According to r²SCAN, La3Ga4Ge (I4/mcm) has an ε2^inter(0.5 eV) of 76, an ε2^inter(0.75 eV) of 51, an ε2^inter(1 eV) of 26, an ε2^inter(1.25 eV) of 23, an ε2^inter(1.5 eV) of 19 and an ε2^inter(2 eV) of 17. According to r²SCAN, La3Au8Al3 (C2/m) has a dNN(Au–Al) of 2.53 Å and a dNN(La–Au) of 3.09 Å. According to r²SCAN, Ba2CuZn2 (C2/m) has an ε2^inter(0.5 eV) of 79, an ε2^inter(0.75 eV) of 53, an ε2^inter(1 eV) of 39, an ε2^inter(1.25 eV) of 27, an ε2^inter(1.5 eV) of 19 and an ε2^inter(2 eV) of 8.9. At the r2SCAN+U level, Np(OH)2Cl (P21/m) shows an average volume per atom of 12.9 Å³ per atom. At the r²SCAN level, Y2ZrIr3 (P-3m1) shows a number of electrons in occupied 4d states per Y atom of 2.1, an occupied Y 4d band center relative to the Fermi level of -3.22 eV, a number of electrons in occupied 4d states per Zr atom of 2.8, an occupied Zr 4d band center relative to the Fermi level of -3.20 eV, a number of electrons in occupied 5d states per Ir atom of 8.1 and an occupied Ir 5d band center relative to the Fermi level of -2.91 eV. At the r²SCAN level, MgTiIrGa (F-43m) shows a plasma frequency of 2.25 eV, a √⟨v_F²⟩ of 3.03 ×10⁵ m/s and a product of resistivity and mean free path of 30.8 ×10⁻¹⁶ Ω m². At the r²SCAN level, Cs2NiPu3O12 (R-3m) shows an ab-plane effective electron mass of 7.4 m_e. At the r²SCAN level, Mg2Hf3Zr2 (Cmmm) shows a density of states at the Fermi level of 0.84 per eV per atom.